Simulation summary

| Formula | Space group | Theory | Remark | Result |
|---|---|---|---|---|
| SrSn2Ge2 | P-3m1 | r2SCAN+D3(BJ) | doubtful: it includes the strain energy of another functional's geometry | formation energy -0.3 eV per atom |
| HfMg6O8 | Fm-3m | MACE-MPA-0 (machine-learned potential) | - | bulk modulus 125 GPa |